First-principles data

Calculations on a surface O atom (bonded to 3 Al; 2.1 Å below the surface's top heavy atom; one of 7 alike) of F-terminated amorphous Al2O3 (7.2 F nm⁻²) with r2SCAN on r2SCAN+rVV10 geometries (remark: one small patch, and a learned potential made the glass; the surface is metastable, as it has a lower form) yield a Bader charge on O in the ground state of -1.65 e, a Bader charge on core-ionised O, counting the hole's positive charge of -0.92 e and a max–min spread in initial-state O 1s chemical shifts among like atoms of 1.24 eV.
Calculations on a surface O atom (bonded to H and Si, and to Hf of the adsorbate; donating an H bond to O; 0.1 Å below the adsorbate-free surface's top heavy atom) beside intact adsorbed HfBr4 on (101) face of alpha-cristobalite SiO2 carrying 4.9 hydroxyls per square nanometre as single silanols (coverage 0.61 per nm²) with r2SCAN on r2SCAN+rVV10 geometries yield a Bader charge on O in the ground state of -1.49 e and a Bader charge on core-ionised O, counting the hole's positive charge of -0.92 e.